First-principles data

molybdenite (moly disulfide) (space group P6₃/mmc), nearest-neighbor N_S–W_Mo pair, 2H polytype, at the measured lattice, charge 0, Cs symmetry, atom: the defect's N, with 1 W and 2 Mo as neighbours / r2SCAN / on-site force constant (stiffest axis, with all other atoms held) 17.9 eV/Å² / on-site force constant (middle axis, with all other atoms held) 15.9 eV/Å² / on-site force constant (softest axis, with all other atoms held) 14.8 eV/Å²
m-hafnium(IV) oxide, Li_Hf center, charge -1, C1 symmetry, atom: the defect's Li, with 5 O as neighbours / r2SCAN / on-site force constant (stiffest axis, with all other atoms held) 4.40 eV/Å² / on-site force constant (middle axis, with all other atoms held) 2.74 eV/Å² / on-site force constant (softest axis, with all other atoms held) 1.71 eV/Å²
aluminium nitride (AlN), nearest-neighbor Si_Al–V_N pair, charge -1, Cs symmetry, atom: the defect's Si, with 3 N as neighbours / r2SCAN / on-site force constant (stiffest axis, with all other atoms held) 18.8 eV/Å² / on-site force constant (middle axis, with all other atoms held) 16.0 eV/Å² / on-site force constant (softest axis, with all other atoms held) 15.0 eV/Å²